| Compound | Space group | Method | Remark | net spin moment [μ_B/atom] |
|---|---|---|---|---|
| Sn₃O₅Te | P2₁/m, monoclinic | r2SCAN+rVV10 | - | 0.0 |
| WRuIr₂Pt | P2₁/m, monoclinic | r2SCAN | the magnetic order is undecided | 0.0 |
| RbK₂LiGe₂Si₂ | Pnma, orthorhombic | r2SCAN | - | 0.0 |
| NaLi2MnAl3O7 | R3m | r2SCAN+U | - | 0.0 |
| BaCo₂N₂ | I4/mcm, tetragonal | r2SCAN | the magnetic order is undecided | 0.0 |
| KCoO₂ | I4̄2d, tetragonal | HSE06 | - | 0.0 |
| 2H-CrS2 | P63/mmc | r2SCAN | - | 0.0 |
| MgHf₃Mo | C2/m, monoclinic | r2SCAN | - | 0.0 |
| W₃Ni | Pm3̄n, cubic | r2SCAN | - | 0.0 |
| Ni₂B | I4/mcm, tetragonal | r2SCAN | - | 0.0 |
| beta-TeO₃ | - | r2SCAN | - | 0.0 |
| Sr₅MnO₆ | Pca2₁, orthorhombic | r2SCAN | - | 0.0 |